First-principles data

At the DFT (PBEsol) level, a neutral Si antisite on the C site in C₂SbSiTi₄ (P6̄m2, No. 187) (32-atom supercell) shows a density of electronic states g(E) within roughly 0.4 eV on either side of the Fermi level of 0.489 states/eV per atom.